Simulation summary

TASK predicts that extra N atom at an interstitial site near the SiO₂/Si₃N₄ interface (on the a-SiO₂ side, 1.2 Å from interface 1, bonds: 1 N at charge +3, 3 Si at charge -3) (remark: one site in one model; its rebonding leaves an atom further out short of a bond; the defect moves or rebonds away from this site; not converged with the cell's size; its depth differs with its charge; the same calculation in HSE06 missed its lab check) has a Hubbard U of the defect level, U_eff, with q = +2 as the middle charge state of 1.07 eV and a Hubbard U of the defect level, U_eff, with q = +1 as the middle charge state of 0.36 eV.
HISS gives Al-site Hf near the a-HfO₂/a-Al₂O₃ interface (a-Al₂O₃ side, 1.1 Å from interface 1, site with 5 O nearest neighbors) (remark: one site in one model; not converged with the cell's size; the same calculation in HSE06 missed its lab check) a Hubbard U of the defect level, U_eff, with q = 0 as the middle charge state of -0.57 eV.
HSE06 hybrid DFT predicts that interstitial O near the interface of Al2O3 on cation-terminated In0.5Ga0.5As(001) (0.7 Å into the In0.5Ga0.5As from interface 2, the lower cation-terminated (001) face of In0.5Ga0.5As against Al2O3, bonded to 1 As + 1 In at charge +2, bonded to 1 Al + 1 Ga + 1 In at charge -2) (remark: one site in one model; includes a wider rearrangement of the stack; the defect moves or rebonds away from this site; not converged with the cell's size; a charge may be bound only by the small cell; its depth differs with its charge; this method missed its lab check) has a Hubbard U of the defect level, U_eff, with q = -1 as the middle charge state of -0.88 eV.
DD-PBE0 gives N on O's site in amorphous In-Ga-Zn oxide (In:Ga:Zn = 1:4:1) (at an O site originally bonded to Ga at 1.85 Å, Ga at 1.91 Å, Ga at 2.01 Å) (remark: a learned potential made the glass; not checked against measurements, and a related check on crystals missed; a single hole may be bound too weakly; one site in one model; includes a lasting rearrangement of the glass) an effective two-electron correlation energy (U_eff) of -0.90 eV.
r2SCAN meta-GGA gives interstitial carbon near the 4H-SiC(1-100)/SiO₂ interface (within the a-SiO₂ film, 1.0 Å away from interface no. 2, (1 C, 3 Si)-coordinated at net charge +2, (1 C, 2 Si)-coordinated at net charge -2) (remark: one site in one model; includes a wider rearrangement of the stack; the defect moves or rebonds away from this site; not converged with the cell's size; its depth differs with its charge; the same calculation in HSE06 missed its lab check) a Hubbard U of the defect level, U_eff, with q = +1 as the middle charge state of -0.32 eV and a Hubbard U of the defect level, U_eff, with q = -1 as the middle charge state of -0.28 eV.
TASK gives a missing Ga atom near the Al₂O₃/Ga-terminated GaAs(001) interface (3.2 Å deep in GaAs, measured from interface 1 (upper cation-terminated (001) face of GaAs against Al₂O₃), 4 As neighbours) (remark: one site in one model; includes a wider rearrangement of the stack; the defect moves or rebonds away from this site; not converged with the cell's size; the same calculation in HSE06 missed its lab check) a Hubbard U of the defect level, U_eff, with q = +2 as the middle charge state of -0.41 eV, a Hubbard U of the defect level, U_eff, with q = +1 as the middle charge state of 1.33 eV and a Hubbard U of the defect level, U_eff, with q = 0 as the middle charge state of -0.53 eV.
r2SCAN meta-GGA predicts that interstitial O in amorphous Ga-Zn-O with an Ga/Zn atomic ratio of 1/2 (at a site where it rests at charge 0 as a peroxide ion, with O bonded to Zn at 1.97 Å, Zn at 2.04 Å, Zn at 2.20 Å, and O bonded to Zn at 2.01 Å, Ga at 2.20 Å, Zn at 2.50 Å) (remark: a learned potential made the glass; not checked against measurements, and a related check on crystals missed; a single hole may be bound too weakly; one site in one model) has an effective two-electron correlation energy (U_eff) of -0.53 eV.
HISS gives Ga-site Ge near the a-Al₂O₃/a-InGa₃Zn₂O₈ interface (a-InGa₃Zn₂O₈ side, 0.6 Å from interface 1, site with 4 O nearest neighbors) (remark: one site in one model; the same calculation in HSE06 missed its lab check) a Hubbard U of the defect level, U_eff, with q = 0 as the middle charge state of -1.41 eV.
r2SCAN meta-GGA predicts that interstitial carbon near the 4H-SiC(0001)/Al₂O₃ interface (2.8 Å into the amorphous Al2O3 from interface 1, the Si face, (0001), of 4H-SiC against Al2O3, bonded to 1 Al + 2 O at charge +2, bonded to 2 Al + 1 H + 1 O at charge -2) (remark: one site in one model; its rebonding leaves an atom further out short of a bond; the defect moves or rebonds away from this site; the same calculation in HSE06 missed its lab check) has a Hubbard U of the defect level, U_eff, with q = 0 as the middle charge state of 0.82 eV and a Hubbard U of the defect level, U_eff, with q = -1 as the middle charge state of 1.10 eV.
HISS gives near-interface V_N, Si₃N₄ on the polar faces of Al₀.₂₅Ga₀.₇₅N (5.0 Å into the a-Si₃N₄ layer from interface 1 with the (0001) metal face of Al₀.₂₅Ga₀.₇₅N, bonded to 3 Si) (remark: one site in one model; includes a wider rearrangement of the stack; the carrier is trapped on other atoms nearby; its rebonding leaves an atom further out short of a bond; the same calculation in HSE06 missed its lab check) a Hubbard U of the defect level, U_eff, with q = +2 as the middle charge state of -0.25 eV.
TASK predicts that a Ga vacancy near the interface of SiO₂ on the polar faces of Al₀.₂₅Ga₀.₇₅N (0.8 Å into the Al0.25Ga0.75N from interface 1, the metal face, (0001), of Al0.25Ga0.75N against SiO2, at a site bonded to 3 N + 1 O) (remark: one site in one model; includes a wider rearrangement of the stack; not converged with the cell's size; the same calculation in HSE06 missed its lab check) has a Hubbard U of the defect level, U_eff, with q = 0 as the middle charge state of -0.19 eV, a Hubbard U of the defect level, U_eff, with q = -1 as the middle charge state of -0.52 eV and a Hubbard U of the defect level, U_eff, with q = -2 as the middle charge state of 1.11 eV.
r2SCAN meta-GGA predicts that interstitial F atom in the vicinity of the a-Al₂O₃/a-InGaZnO₄ interface (d = 6.3 Å into a-InGaZnO₄ (interface 2), coordination 2 In for charge +1 and 2 In + 1 Zn for charge -1) (remark: one site in one model; includes a wider rearrangement of the stack; involves a charge at which the stack's own anions bond to each other; the defect moves or rebonds away from this site; not converged with the cell's size; its depth differs with its charge; the same calculation in HSE06 missed its lab check) has a Hubbard U of the defect level, U_eff, with q = 0 as the middle charge state of -0.83 eV.